DFT results

compound, symmetry, system, method, remark, magnetization M [Bohr magnetons per atom]
gadolinium scandate (GdScO3), No. 62, -, HSE06 hybrid DFT, -, 1.40
Sr2CoZnO2Se2, P3m1, "-1.5% uniaxial strain along [11-20], other dimensions held", HSE06 hybrid DFT, not the ground state, 0.38